compound  method  remark  ΔE of reaction with adsorbates at infinite separation [eV]
the reaction Rh(CH2CHCHCH2)* → Rh(CH2CHCCH2)* + H* on Rh(111)  rev-vdW-DF2  this method puts whole depositions too far uphill  -0.14
the reaction MoOBr3* → MoBr3* + O* on Mo(321)  RPBE//rev-vdW-DF2  this method puts whole depositions too far uphill  0.45